We ran DFT-r2SCAN on Au3V2 (P4/nmm) and found that its DOS at the Fermi level is 0.50 per eV per atom.

We ran DFT-r2SCAN on MgCa5Sr2 (I4/mmm) and found that its DOS at the Fermi level is 1.28 per eV per atom.